At the r²SCAN level, Mg$_6$V$_2$O$_9$ (R$\bar{3}$) shows a formation energy per atom of -2.84 eV per atom.

According to r²SCAN, RbHfAsSe (Pmmn) has a formation energy per atom of -1.27 eV per atom.

At the r²SCAN level, Zn$_{12}$Sn$_5$Si$_7$N$_{24}$ (P1) shows a formation energy per atom of -0.58 eV per atom.

According to r²SCAN+rVV10, monoclinic AgSbS$_2$ (C2/c) has a formation energy per atom of -0.26 eV per atom. Experiment gives AgSbS2 (phase not stated) a formation enthalpy of -103 kJ/mol (298 K, EMF).

At the r²SCAN level, cubic EuTiO$_3$ shows a formation energy per atom of -3.45 eV per atom.

According to r²SCAN, AgSb2O6 (Imma) has a formation energy per atom of -1.08 eV per atom.

According to HSE06, CaGeO$_3$ (R$\bar{3}$) has a formation energy per atom of -2.30 eV per atom. Experimentally, CaGeO3 (triclinic, P-1) has a formation enthalpy of -1285.3 kJ/mol (298 K).

At the r²SCAN level, Os4GeSi3 (R-3m) shows a formation energy per atom of -0.20 eV per atom.

At the r²SCAN level, CsSr$_3$Nb$_8$O$_{16}$ (P$\bar{1}$) shows a formation energy per atom of -2.81 eV per atom.

At the HSE06 level, Cr2O3 (R-3c) shows a formation energy per atom of -2.35 eV per atom. When Cr2O3 (R-3c) is measured, the formation enthalpy is -1139.7 kJ/mol, or -2.3624 eV/atom (298 K).

At the r²SCAN level, Ti$_2$NiPd$_5$ (Cmcm) shows a formation energy per atom of -0.59 eV per atom.

At the vdW-DF-cx level, Y$_2$Sc$_2$O$_4$(OH)$_2$Se (P6$_3$/mmc) shows a formation energy per atom of -2.85 eV per atom.

At the r²SCAN+rVV10 level, BaSrTeSe (R3m) shows a formation energy per atom of -2.21 eV per atom.

According to r²SCAN+rVV10, InGaSeS$_2$ (P$\bar{3}$m1) has a formation energy per atom of -0.75 eV per atom.

According to HSEsol, AgAl$_{31}$Sn$_{16}$Te$_{16}$ (P2) has a formation energy per atom of -0.15 eV per atom.

According to HSE06, Ba$_3$HfO$_5$ (P3$_1$21) has a formation energy per atom of -3.00 eV per atom.

According to r²SCAN, SrTa$_2$O$_6$ (P$\bar{3}$1m) has a formation energy per atom of -3.26 eV per atom.

At the r²SCAN level, Hf$_4$Ta$_4$GeSi$_8$As$_3$SeS$_3$ (Cm) shows a formation energy per atom of -0.83 eV per atom.

According to HSE06, SrCaMg$_4$N$_4$ (P$\bar{3}$m1) has a formation energy per atom of -0.76 eV per atom.

At the r²SCAN level, TiFe40Zn7 (Cm) shows a formation energy per atom of -0.01 eV per atom.

According to r²SCAN, Bi3In2Ga3O12 (Ia-3d) has a formation energy per atom of -1.73 eV per atom.

At the r²SCAN level, petedunnite (CaZnSi$_2$O$_6$) (C2/c) shows a formation energy per atom of -2.87 eV per atom.

At the vdW-DF3-opt2 level, Ca$_3$Sb$_2$Br$_6$ (R$\bar{3}$m) shows a formation energy per atom of -1.69 eV per atom.

According to r²SCAN+rVV10, Na$_2$Tb$_3$Mg$_2$Zr$_2$B$_8$ (P$\bar{3}$m1) has a formation energy per atom of -0.59 eV per atom.

According to r²SCAN, MgHfW$_3$O$_{12}$ (P2$_1$3) has a formation energy per atom of -2.65 eV per atom.

At the r²SCAN+rVV10 level, Sr8Bi3AsTe2 (C2) shows a formation energy per atom of -1.44 eV per atom.

According to r²SCAN, Ru3Pt2 (R-3m) has a formation energy per atom of -0.01 eV per atom.

According to r²SCAN, Mg$_3$IrO$_6$ (R$\bar{3}$) has a formation energy per atom of -2.07 eV per atom.

According to r²SCAN, Pt$_3$Zn$_7$ (Imm2) has a formation energy per atom of -0.40 eV per atom.

According to HSE06, SiC53 (F-43m) has a formation energy per atom of 0.15 eV per atom.

At the r²SCAN level, BaCaPd$_4$Si$_4$ (P4/mmm) shows a formation energy per atom of -0.74 eV per atom.

According to r²SCAN+rVV10, RbKPbSnBr$_2$Cl$_4$ (P2$_1$/m) has a formation energy per atom of -1.61 eV per atom.